A sheet of Fe1 Nb1 Se4 (space group Cm) (1 ML) was studied in LDA, where its DOS at the Fermi level equals 0.295 states/eV per atom.